{"formula": "NbLi3O4", "sg": "I4/mmm", "case": "P = 1.5 GPa", "xc": "r²SCAN+SOC", "theoretical electronic band gap [eV]": 1.6}
{"formula": "ZnKSb", "sg": "P6_3/mmc", "xc": "TASK", "theoretical electronic band gap [eV]": 1.5}
{"formula": "SnGe4Se2Te3", "sg": "Cm", "xc": "TASK", "conduction-band effective mass [m_0]": 0.13}
{"formula": "ZnCd2BeTe4", "sg": "R3m", "case": "biaxially strained by +3% in the (0001) plane, cell otherwise fixed", "xc": "PET-OMAD-S (machine-learned potential)", "wavenumber of the lowest-lying optical phonon at the Brillouin zone centre (negative if imaginary) [cm^-1]": 29.55}
{"formula": "L12 Ru3Nb", "case": "-2.4% equibiaxial strain in (111)", "xc": "DFT (LDA)", "wavenumber of the lowest-lying optical phonon at the Brillouin zone centre (negative if imaginary) [cm^-1]": 146.6}
{"formula": "Ga2AlP2As", "sg": "Imm2", "xc": "hybrid DFT (HSE06)", "theoretical smallest valence-to-conduction band gap at the same k-point [eV]": 2.509, "directional harmonic mean hole mass ⟨1/mh*⟩⁻¹ [m_0]": 0.241}
{"formula": "Na3TeF", "sg": "Pm-3m", "case": "biaxially strained by -2.4% in the (001) plane, cell otherwise fixed", "xc": "DFT (PBEsol)", "energy difference ΔE with respect to the unstrained lattice [meV per atom]": 6.669, "mean in-plane stress σ∥ (positive = tensile) [GPa]": -2.191}
{"formula": "Zn2GaFe3", "sg": "P6/mmm", "xc": "DFT (PBEsol)", "remark": "not the ground state", "volume per atom [Å^3/atom]": 14}
{"formula": "AuNaF2", "sg": "P2_1/m", "xc": "PET-MAD-S 1.6 (machine-learned potential)", "remark": "doubtful", "volume per atom [Å^3/atom]": 14}
{"formula": "AlGa2BP4", "sg": "P3m1", "case": "+3% equibiaxial strain in (10-10)", "xc": "PET-MAD-S 1.6 (machine-learned potential)", "remark": "without LO-TO splitting", "highest optical phonon frequency at Γ [cm^-1]": 656}
{"formula": "Mg3BeTe3S", "sg": "Cm", "xc": "DFT (PBEsol)", "bulk modulus [GPa]": 46}
{"formula": "HfTi2N3", "sg": "Immm", "case": "lattice parameters set to Ti2NbN3 values", "xc": "DFT (r2SCAN)", "mean nearest-neighbor separation [Å]": 2.112, "average Hf-site bond length (6 nearest neighbors) [Å]": 2.168}
{"formula": "SnPdF6", "sg": "R-3m", "xc": "PET-MAD-S 1.6 (machine-learned potential)", "wavenumber of the lowest-lying optical phonon at the Brillouin zone centre (negative if imaginary) [cm^-1]": -90.87}
{"formula": "YB2C2", "sg": "P4/mbm", "xc": "MS-B86bl", "E_f [eV per atom]": -0.5}
{"formula": "ZnSn2CdO4", "sg": "Pm", "xc": "MACE-MPA-0 (machine-learned potential)", "bulk modulus [GPa]": 51}
{"formula": "YZnNiGe2", "sg": "I-4m2", "xc": "OFR2", "density of states within about 0.2 eV of the Fermi energy [states/eV per atom]": 0.233}
{"formula": "TiSi3C4", "sg": "P-4m2", "xc": "DFT (LDA)", "remark": "doubtful", "conduction-band effective mass [m_0]": 0.37}
{"formula": "MgBa2F6", "sg": "I4/mmm", "case": "+0.75% equibiaxial strain in (001)", "xc": "HSE06+BSE", "n(589 nm) with excitonic effects": 1.621}
{"formula": "RbIrS2", "sg": "R-3m", "case": "on the lattice of KIrS2", "xc": "r²SCAN+D3(BJ)-ATM", "remark": "without LO-TO splitting", "highest optical phonon frequency at Γ [cm^-1]": 366}
{"formula": "ZnHfZr", "sg": "I4mm", "xc": "N12", "Debye temperature ΘD from the average sound velocity [K]": 270.5}
{"formula": "KRbMg3GeP4", "sg": "P2", "case": "+1.2% uniaxial strain along [001]", "xc": "PET-MAD-S 1.6+D3(BJ) (machine-learned potential)", "volume per atom [Å^3/atom]": 25}
{"formula": "SrMgZnGa2", "sg": "I-4m2", "case": "at 1 GPa", "xc": "hybrid DFT (HSE06)", "theoretical electronic band gap [eV]": 0.0}
{"formula": "AsSeBr", "sg": "P2_1/m", "xc": "vdW-DF3-opt2", "remark": "without LO-TO splitting", "highest optical phonon frequency at Γ [cm^-1]": 250}
{"formula": "AlGa2PSb2", "sg": "Imm2", "xc": "DFT (r2SCAN)", "wavenumber of the lowest-lying optical phonon at the Brillouin zone centre (negative if imaginary) [cm^-1]": 58.01, "lattice thermal conductivity at 300 K, averaged over x, y and z [W/m·K]": 20.87, "average lattice thermal conductivity of the isotopically pure crystal at 300 K [W/m·K]": 21.33}